First-principles data

| compound | space group | system | method | remark | result |
|---|---|---|---|---|---|
| h-BN | P63/mmc | N on B's site, at the measured lattice, charge +1, spin 1/2, about D3h symmetry, nucleus: N with 3 N at 1.38 Å, part of the defect and with the most spin | DD-PBE0 on HSE06 geometries | - | ¹⁴N isotropic hyperfine coupling constant 39.2 MHz; ¹⁴N anisotropic hyperfine constant b (A∥ = a + 2b) 32.9 MHz; quadrupolar coupling constant C_Q for nitrogen-14 -5.87 MHz; net spin within the atom's Voronoi cell 0.474 electrons |
| 2H-aluminum nitride | - | complex of magnesium on the aluminum site and titanium on the aluminum site, charge -1, spin 1/2, about Cs symmetry, nucleus: N with 2 Al at 1.84 Å, 1 Ti at 1.90 Å and 1 Mg at 2.07 Å, 1.9 Å from the atom with the most spin | HSE06 | - | ¹⁴N isotropic hyperfine coupling constant -3.61 MHz; ¹⁴N anisotropic hyperfine constant b (A∥ = a + 2b) -0.47 MHz; quadrupolar coupling constant C_Q for nitrogen-14 -0.80 MHz; EFG asymmetry parameter η 0.36; net spin within the atom's Voronoi cell -0.008 electrons; s contribution to the site's PAW-sphere spin magnetisation -0.002 electrons |
| beta-Si3N4 | P63/m | Pd on Si's site, charge -2, spin 1, about Cs symmetry, nucleus: N with 3 Si at 1.74 to 1.76 Å, 3.0 Å from the atom with the most spin | HSE06 | - | ¹⁴N isotropic hyperfine coupling constant 2.46 MHz; ¹⁴N anisotropic hyperfine constant b (A∥ = a + 2b) 0.87 MHz; quadrupolar coupling constant C_Q for nitrogen-14 -2.31 MHz; EFG asymmetry parameter η 0.09; net spin within the atom's Voronoi cell 0.033 electrons; s contribution to the site's PAW-sphere spin magnetisation 0.002 electrons |
| Si2N2O | Cmc21 | F on O's site next to N on O's site, charge +1, spin 1/2, about Cs symmetry, nucleus: N with 3 Si at 1.72 to 1.73 Å, 2.76 Å from the atom with the most spin, mean of 2 alike | r2SCAN on HSE06 geometries | in a test radical the isotropic part was over 25% off the all-electron value | ¹⁴N isotropic hyperfine coupling constant 2.79 MHz; ¹⁴N anisotropic hyperfine constant b (A∥ = a + 2b) 2.43 MHz |
| wurtzite gallium nitride | - | complex of calcium on the gallium site and scandium on the gallium site, charge 0, spin 1/2, about C1 symmetry, nucleus: N with 4 Ga at 1.92 to 1.96 Å, 2.88 Å from the atom with the most spin | HSE06 | - | ¹⁴N isotropic hyperfine coupling constant 4.00 MHz; ¹⁴N anisotropic hyperfine constant b (A∥ = a + 2b) 3.39 MHz; quadrupolar coupling constant C_Q for nitrogen-14 0.23 MHz; EFG asymmetry parameter η 0.56; net spin within the atom's Voronoi cell 0.060 electrons; s contribution to the site's PAW-sphere spin magnetisation 0.002 electrons |
| alpha-quartz germania | - | complex of nitrogen on the oxygen site and an interstitial hydrogen atom, charge +1, spin 1/2, about C1 symmetry, nucleus: N with 1 H at 1.04 Å and 2 Ge at 1.91 to 1.92 Å, part of the defect and with the most spin | r2SCAN on HSE06 geometries | in a test radical the isotropic part was over 25% off the all-electron value | ¹⁴N isotropic hyperfine coupling constant 65.3 MHz; ¹⁴N anisotropic hyperfine constant b (A∥ = a + 2b) 42.8 MHz |